Simulation summary

compound & space group & method & remark & result \\
\hline
monoclinic AuBr$_{28}$C$_{15}$Hf$_{30}$SbTe(001) slab & Cm, No. 8 & PET-MAD, on structures that it relaxed and DFT didn't & on the Au side of (001), next to Au & dissociative adsorption barrier of gas-phase H$_{2}$O (MLIP, on MLIP-relaxed structures) 1.26 eV; H$_{2}$O dissociation barrier from the adsorbed state, with energies and relaxed structures from a machine-learned interatomic potential 1.92 eV; E$_{TS}$ for H$_{2}$O dissociation (relaxed and evaluated with an ML potential) 1.26 eV; H$_{2}$O dissociation final-state energy E$_{FS}$ (adjacent fragments, ML potential energies and geometries) 0.37 eV \\
hexagonal Hf$_{3}$N$_{2}$Sn(0001) slab & P6$_{3}$/mmc, No. 194 & PET-MAD, on structures that it relaxed and DFT didn't & on the Hf side of (0001), with the saddle 0.42 eV below the gas & dissociative adsorption barrier of gas-phase H$_{2}$O (MLIP, on MLIP-relaxed structures) 0.00 eV \\